First-principles data

trigonal La2PBr2 (P-3m1) | r²SCAN+rVV10 | formation enthalpy: -2.07 eV/atom